First-principles data

DFT (PBE) run on PtNiGe2 (Pmc21) finished: electronic DOS in a window of about ±0.2 eV centered on the Fermi energy = 0.305 states/eV per atom